We ran DFT-HSE06 on KZnScTe3 (Cmcm) and found that its calculated direct band gap is 1.72 eV.

We ran DFT-r2SCAN on the (110) surface plane of Nb4V2Si5 (Ibam, No. 72) and found that its surface energy σ is 2.03 J/m2.

When the (111) surface of Fe3Al2B2 (Cmmm) is calculated with DFT-r2SCAN, the WF is 4.75 eV.

When In2Te2S (Imm2, No. 44) is calculated with DFT-HSE06, the calculated direct band gap is 1.87 eV.